Hg<sub>2</sub>TeS (I-42d), temperature: 300, doping: 20 | scattering in proportion to the density of states in r2SCAN with spin-orbit coupling | thermopower at p = 10²⁰ cm⁻³ and T = 300 K with a scattering rate proportional to the density of states: 41 μV/K